{"compound": "zinc selenide", "space_group": "R3m", "system": "(11-20) face, slab thickness = 8.0 Å", "method": "PET-OMat-S+D3(BJ) (machine-learned potential)", "γ_surf [J/m²]": 0.50, "experiment": "ZnSe (F-43m): surface energy 0.6 J/m² ((110) face, fracture energy, fracture experiments)"}
{"compound": "MgHg2Te3", "space_group": "P3m1", "system": "neutral missing Mg atom (V(Mg)) (site 1 of 2), 48 atoms per supercell", "method": "r²SCAN+D3(BJ)", "remark": "doubtful", "M_tot per cell [Bohr magnetons]": 0.443, "maximum atom-resolved spin moment [Bohr magnetons]": 0.059}
{"compound": "bismuth tantalate", "space_group": "Pnc2", "system": "neutral missing O atom (V(O)) (3-fold site), 24-atom supercell, referenced to the pure elements", "method": "SevenNet-0+D3(BJ) (machine-learned potential)", "defect formation energy [eV]": 4.91}
{"compound": "In3Ga3As2Sb4", "space_group": "P3m1", "method": "HSE", "calculated energy gap between occupied and unoccupied states [eV]": 0.029}